DFT results

According to GGA-PBE, W4CrN5 (#87) (external pressure of 3 GPa) has a net magnetic moment μ of 0.33 μB per atom.
At the r2SCAN meta-GGA level, Cu2Fe2O3 (I41/amd) shows a net magnetic moment μ of 0.00 μB per atom.